single-layer PtSe2 stacked on polar single-layer CuBiP2S6, √3×√3 on 1×1 cells, rotated by 30°, the polar layer strained to fit by r2SCAN+rVV10 (remark: not checked against measurements) => in-plane biaxial strain of the CuBiP2S6 layer 2.18 %, absolute electrostatic potential step across an isolated CuBiP2S6 layer on this lattice 0.276 V, in-plane biaxial strain of the PtSe2 layer 0.00 %